{"formula": "BaCu₃Rh₄O₁₂", "sg": "Im3̄", "xc": "r2SCAN+U", "absorptive part of the interband relative permittivity at 0.5 eV": 24, "absorptive part of the interband relative permittivity at 0.75 eV": 8.9, "absorptive part of the interband relative permittivity at 1 eV": 4.1, "absorptive part of the interband relative permittivity at 1.25 eV": 2.1, "absorptive part of the interband relative permittivity at 1.5 eV": 2.5, "absorptive part of the interband relative permittivity at 2 eV": 7.0}
{"formula": "MnRuIrAl", "sg": "F4̄3m", "xc": "r²SCAN", "d ln μ/d ln V of the magnetic moment μ": 0.74, "K [GPa]": 230}
{"formula": "BaPbHgO₂I₂", "sg": "Cm", "xc": "r2SCAN shifted to the HSE06 gap + SOC", "long-wavelength refractive index": 2.28, "ε∞": 5.18, "n(589 nm)": 2.41, "birefringence in the long-wavelength limit": 0.103, "Δn(589 nm)": 0.122, "Abbe number": 12}
{"formula": "BiZnCrO₅", "sg": "P2₁/c", "xc": "HSE06", "maximum absolute site-projected moment within Cr spheres [μB]": 0.78}
{"formula": "AgAuO₂", "sg": "Pmna", "xc": "r²SCAN", "density of states effective mass for electrons [m_0]": 0.98, "effective conduction band density of states (300 K) [cm^-3]": 2.4e+19, "splitting between the lowest and second-lowest conduction bands [eV]": 0.18, "effective mass of a hole (m*h) [m_0]": 1.5, "hole DOS mass mdh [m_0]": 1.5, "Nv at 300 K [cm^-3]": 4.7e+19}
{"formula": "CrP", "sg": "P6₃/mmc", "xc": "r²SCAN", "absorptive part of the interband relative permittivity at 0.5 eV": 24, "absorptive part of the interband relative permittivity at 0.75 eV": 21, "absorptive part of the interband relative permittivity at 1 eV": 22, "absorptive part of the interband relative permittivity at 1.25 eV": 18, "absorptive part of the interband relative permittivity at 1.5 eV": 15, "absorptive part of the interband relative permittivity at 2 eV": 14}
{"formula": "ZrTe₂Br₅", "sg": "C2/m", "xc": "r2SCAN+rVV10 shifted to the HSE06 gap", "refractive index at 589 nm for light polarized along b": 1.76, "refractive index at 589 nm for light polarized at 6° to a": 1.70, "n(589 nm) nearly ⊥ ab": 2.46}
{"formula": "La₂RhGa₂", "sg": "C2/m", "xc": "r²SCAN", "ħω_p [eV]": 2.82, "square root of the mean-square Fermi velocity [×10⁵ m/s]": 3.22, "figure of merit ρ0λ [×10⁻¹⁶ Ω m²]": 21.6, "smallest principal plasma frequency [eV]": 1.96, "maximum Drude plasma frequency [eV]": 3.95, "ρ × λ (best axis) [×10⁻¹⁶ Ω m²]": 11.7}
{"formula": "Ba₅SiO₄Cl₆", "sg": "C2/c", "xc": "r²SCAN", "elastic constant C11 [GPa]": 48.2, "elastic constant C12 [GPa]": 21.3, "elastic constant C13 [GPa]": 22.6, "elastic constant C22 [GPa]": 64.6, "elastic constant C23 [GPa]": 33.9, "elastic constant C33 [GPa]": 74.9}
{"formula": "FrNpSe₂", "sg": "P6₃/mmc", "xc": "r2SCAN+rVV10", "Np-projected spin moment magnitude from a calculation with spin-orbit coupling [μB]": 3.62}
{"formula": "BeGeCl₄", "sg": "Cmcm", "xc": "HSE06", "theoretical bandgap [eV]": 4.91}
{"formula": "Rb₃BiSc₂Se₆", "sg": "C2/m", "xc": "r2SCAN shifted to the HSE06 gap + SOC", "long-wavelength refractive index": 2.55, "ε∞": 6.51, "n(589 nm)": 2.84, "birefringence in the long-wavelength limit": 0.245, "Δn(589 nm)": 0.392, "Abbe number": 5.1}